First-principles data

Zr-doped α-Ga2O3 (R-3c) with 3.12% of the Ga sites substituted (1.3×10²¹ cm⁻³), periodically doped with neutral impurities, r2SCAN cell parameters from before doping, excluding SOC
functional: HSE06 on r2SCAN geometries
remark: this method missed its lab check
calculated change in the band gap on doping (between the host-like band edges): 0.007 eV

Te-doped 2H-WSe2 (P63/mmc, 6.25% of Se sites substituted, 2.0×10²¹ cm⁻³), bulk layered material, ordered neutral dopants, lattice constants fixed at pristine r2SCAN+rVV10 values, SOC neglected
functional: r2SCAN on r2SCAN+rVV10 geometries
remark: the same calculation in HSE06 missed its lab check
calculated change in the band gap on doping (between the host-like band edges): -0.050 eV

Hf-doped α-Ga2O3 (R-3c) with 3.12% of the Ga sites substituted (1.3×10²¹ cm⁻³), periodically doped with neutral impurities, r2SCAN cell parameters from before doping, excluding SOC
functional: HSE06 on r2SCAN geometries
remark: this method missed its lab check
calculated change in the band gap on doping (between the host-like band edges): -0.011 eV

GaP (F-43m) with O on 1.56% of the P sites (3.9×10²⁰ cm⁻³), periodic array of neutral dopants, at the undoped r2SCAN lattice, no spin-orbit coupling
functional: LAK on r2SCAN geometries
remark: not checked against measurements
calculated change in the band gap on doping (between the host-like band edges): 0.058 eV

cubic BN (F-43m) with Ge on 1.56% of the N sites (1.3×10²¹ cm⁻³), periodic array of neutral dopants, at the undoped r2SCAN lattice, site symmetry 3m, no spin-orbit coupling
functional: r²SCAN
remark: not checked against measurements; another form is close in energy, and other methods may prefer it; other states lie between the host-like edges
calculated change in the band gap on doping (between the host-like band edges): 0.185 eV

Y-substituted GaN (P63mc, Ga-site dopant fraction 6.25%, dopant concentration 2.7×10²¹ cm⁻³), periodically doped with neutral impurities, r2SCAN cell parameters from before doping, excluding SOC
functional: LAK on r2SCAN geometries
remark: the same calculation in HSE06 missed its lab check
calculated change in the band gap on doping (between the host-like band edges): 0.150 eV

O-doped BAs (F-43m, 5.7×10²⁰ cm⁻³, 1.56% of As sites substituted), periodic impurities in the neutral charge state, lattice vectors from r2SCAN before doping, defect point group C2v, SOC off
functional: TASK on r2SCAN geometries
remark: not checked against measurements; another form is close in energy, and other methods may prefer it; other states lie between the host-like edges
calculated change in the band gap on doping (between the host-like band edges): 0.059 eV

2H-WSe2 (P63/mmc) with Hf on 4.17% of the W sites (6.7×10²⁰ cm⁻³), bulk layered crystal, periodic array of neutral dopants, at the undoped r2SCAN+rVV10 lattice, no spin-orbit coupling
functional: LAK on r2SCAN+rVV10 geometries
remark: the same calculation in HSE06 missed its lab check
calculated change in the band gap on doping (between the host-like band edges): -0.092 eV

GaSb (F-43m) with 6.25% of the Ga atoms replaced by Cd (1.1×10²¹ cm⁻³), periodically repeated neutral impurity, at the pure host's r2SCAN+rVV10 lattice constants, SOC not included
functional: TASK on r2SCAN geometries
remark: the same calculation in HSE06 missed its lab check
calculated change in the band gap on doping (between the host-like band edges): -0.027 eV

AlSb (F-43m) with 6.25% of the Sb atoms replaced by Te (1.1×10²¹ cm⁻³), periodically repeated neutral impurity, at the pure host's r2SCAN+rVV10 lattice constants, SOC not included
functional: TASK on r2SCAN geometries
remark: the same calculation in HSE06 missed its lab check
calculated change in the band gap on doping (between the host-like band edges): -0.035 eV

2H-WSe2 (P63/mmc) with Os on 4.17% of the W sites (6.7×10²⁰ cm⁻³), bulk layered crystal, periodic array of neutral dopants, at the undoped r2SCAN+rVV10 lattice, site symmetry mm2, no spin-orbit coupling
functional: LAK on r2SCAN+rVV10 geometries
remark: not checked against measurements; other states lie between the host-like edges
calculated change in the band gap on doping (between the host-like band edges): 0.033 eV

P-doped InSb (F-43m, 4.5×10²⁰ cm⁻³, 3.12% of Sb sites substituted), periodically repeated neutral impurity, at the pure host's r2SCAN+rVV10 lattice constants, SOC not included
functional: TASK on r2SCAN geometries
remark: the same calculation in HSE06 missed its lab check
calculated change in the band gap on doping (between the host-like band edges): -0.058 eV

Ga-substituted AlN (P63mc, Al-site dopant fraction 2.78%, dopant concentration 1.3×10²¹ cm⁻³), periodically doped with neutral impurities, r2SCAN cell parameters from before doping, excluding SOC
functional: HSE06 on r2SCAN geometries
remark: this method missed its lab check
calculated change in the band gap on doping (between the host-like band edges): -0.064 eV

AlAs (F-43m) with C on 3.12% of the As sites (6.8×10²⁰ cm⁻³), periodic array of neutral dopants, at the undoped r2SCAN lattice, no spin-orbit coupling
functional: HSE06 on r2SCAN geometries
remark: this method missed its lab check
calculated change in the band gap on doping (between the host-like band edges): -0.053 eV

Hf-substituted ZnO (P63mc, Zn-site dopant fraction 6.25%, dopant concentration 2.6×10²¹ cm⁻³), neutral dopants in a periodic supercell, lattice constants fixed at the undoped r2SCAN values, 3m site symmetry, without SOC
functional: HSE06 on r2SCAN geometries
remark: this method missed its lab check; another form is close in energy, and other methods may prefer it
calculated change in the band gap on doping (between the host-like band edges): -0.545 eV

anatase-phase TiO2 (space group I41/amd) with 3.12% of the Ti atoms replaced by W (9.1×10²⁰ cm⁻³), periodically doped with neutral impurities, r2SCAN cell parameters from before doping, excluding SOC
functional: r²SCAN
remark: the same calculation in HSE06 missed its lab check
calculated change in the band gap on doping (between the host-like band edges): 0.071 eV

P6₃mc phase of GaN with 1.39% of its gallium atoms replaced by zirconium (6.1×10²⁰ cm⁻³), periodically doped with neutral impurities, r2SCAN cell parameters from before doping, excluding SOC
functional: r²SCAN
remark: the same calculation in HSE06 missed its lab check
calculated change in the band gap on doping (between the host-like band edges): 0.040 eV

O-doped 2H-WSe2 (P63/mmc, 6.25% of Se sites substituted, 2.0×10²¹ cm⁻³), bulk layered material, ordered neutral dopants, lattice constants fixed at pristine r2SCAN+rVV10 values, SOC neglected
functional: LAK on r2SCAN+rVV10 geometries
remark: the same calculation in HSE06 missed its lab check; other states lie between the host-like edges
calculated change in the band gap on doping (between the host-like band edges): -0.044 eV

Zn2SnO4 (P4122) with Sb on 6.25% of the Sn sites (7.7×10²⁰ cm⁻³), periodic array of neutral dopants, at the undoped r2SCAN lattice, no spin-orbit coupling
functional: LAK on r2SCAN geometries
remark: the same calculation in HSE06 missed its lab check
calculated change in the band gap on doping (between the host-like band edges): -0.058 eV